Calculations on a substitutional K impurity at the In site in AlInP2 (space group P-4m2) with DD-RSH-CAM (remark: this charge state isn't settled) yield a minimum K–P interatomic distance in charge state +2 of 2.93 angstrom and an off-center distance of the K dopant, charge state +2 of 0.86 angstrom.